Calculated properties

1. Pb2Gd2O7 in Fd-3m, ion: Cu, by: interstitial, directions: 1: r2SCAN (on a learned potential's structures, which DFT didn't relax again where its forces were small, with any size correction from that potential's own relaxations) interstitial Cu migration barrier along the lowest-energy path 1.57 eV
2. Nb4Mo10P7S14 in P321: r2SCAN+rVV10 interlayer slip barrier per unit area 0.28 meV/Å^2, interlayer sliding barrier (at the harder gap if there are two) 0.74 meV/Å^2